Simulation summary

ZnTiF6 (zinc fluorotitanate) in Fm-3m, neutral antisite zinc on the titanium sublattice, 32-atom supercell, referenced to the pure elements by SevenNet-l3i5 (machine-learned potential) -> defect formation energy 10.49 eV
RbAlS2 in C2, neutral sulfur self-interstitial, 32-atom supercell, referenced to the pure elements by MS-B86bl (remark: doubtful: it includes the strain energy of another functional's geometry) -> defect formation energy 0.26 eV